compound, space group, case, functional, result
beta-yttrium disilicate, C2/m, S interstitial defect, "the study of a defect (r²SCAN, against HSE06's band edges)", "defect's formation energy in mid-gap, under the growth that favours it 3.46 eV; interstitial's formation energy in mid-gap, from its element 3.46 eV"
ordered In0.25Al0.75As, P-43m, Na replacing Al, "the study of a defect (r²SCAN, against HSE06's band edges, with one trapped carrier's self-interaction removed)", "defect's formation energy in mid-gap, under the growth that favours it 1.69 eV"
ZnAlPS, R3m, vanadium replacing Al, "the study of a defect (r²SCAN, against HSE06's band edges)", "defect's formation energy in mid-gap, under the growth that favours it 1.48 eV"
SbAsS3, Pnma, Zn replacing As, "the study of a defect (r²SCAN+rVV10, against HSE06's band edges)", "defect's formation energy in mid-gap, under the growth that favours it 0.10 eV"
strontium gallium oxide (Sr5Ga6O14), P2_1/c, Lu replacing Sr, "the study of a defect (r²SCAN, against HSE06's band edges, with one trapped carrier's self-interaction removed)", "defect's formation energy in mid-gap, under the growth that favours it 0.10 eV"
n = 3 Ruddlesden–Popper Sr4Ti3O10, -, Co interstitial defect, "the study of a defect (r²SCAN, against HSE06's band edges)", "defect's formation energy in mid-gap, under the growth that favours it 1.43 eV; interstitial's formation energy in mid-gap, from its element 1.43 eV"
Mg5Te4Se, P3m1, Si on Se's site, "the study of a defect (r²SCAN+rVV10, against HSE06's band edges)", "defect's formation energy in mid-gap, under the growth that favours it 2.51 eV"
sodium dysprosium sulfide (NaDyS2), R-3m, P replacing S, "the study of a defect (r²SCAN+rVV10, against HSE06's band edges)", "defect's formation energy in mid-gap, under the growth that favours it 1.28 eV"
HgGaSbTe, R3m, Ni interstitial defect, "the study of a defect (r²SCAN+rVV10, against HSE06's band edges)", "defect's formation energy in mid-gap, under the growth that favours it 1.79 eV; interstitial's formation energy in mid-gap, from its element 1.17 eV"
AgMg2InTe4, I-42m, Mg on In's site, "the study of a defect (r²SCAN+rVV10, against HSE06's band edges, with one trapped carrier's self-interaction removed)", "defect's formation energy in mid-gap, under the growth that favours it 0.26 eV"
calcium bismuth oxide (Ca4Bi2O), I4/mmm, Rb replacing Ca, "the study of a defect (r²SCAN+rVV10, against HSE06's band edges)", "defect's formation energy in mid-gap, under the growth that favours it 0.45 eV; defect's formation energy in mid-gap on its cheapest site, under the growth that favours it 0.45 eV"
cuprous oxide, Pn-3m, As replacing O, "the study of a defect (r²SCAN, against HSE06's band edges)", "defect's formation energy in mid-gap, under the growth that favours it 2.36 eV"